With HSE06//r²SCAN+rVV10, we obtain for partially Cl-substituted Si(110):H (one H per top Si atom, 9.6 H nm⁻² exchanged for Cl) (simulation cell with a 1.25 nm² cross-section parallel to the surface) (remark: r2SCAN+rVV10 missed its lab check on level shifts) a shift of the vacuum level from the unmodified surface (against the potential deep in the slab) of 1.33 eV.
Calculations on initially bare β-Si3N4(10-10), after adsorbing 0.8 HF per nm² (1.32 nm² cell) with RPBE//r²SCAN+rVV10 (remark: a rebuilt layer, which a real surface needn't reach) yield a shift of the vacuum level from the unmodified surface (against the potential deep in the slab) of -0.08 eV.
With RPBE//r²SCAN+rVV10, we obtain for initially clean bixbyite Y2O3(111) after adsorption of 4.6 HCl/nm² (simulation cell with a 1.94 nm² cross-section parallel to the surface) (remark: a rebuilt layer, which a real surface needn't reach) a shift of the vacuum level from the unmodified surface (against the potential deep in the slab) of 0.80 eV.
Calculations on initially bare Si0.5Ge0.5(100), with buckled dimers (p(2×2)), after adsorbing 3.3 Br per nm² (simulation cell with a 1.23 nm² cross-section parallel to the surface) with r²SCAN+rVV10 (remark: one random arrangement of the alloy; this method missed its lab check on level shifts) yield a shift of the vacuum level from the unmodified surface (against the potential deep in the slab) of 0.54 eV.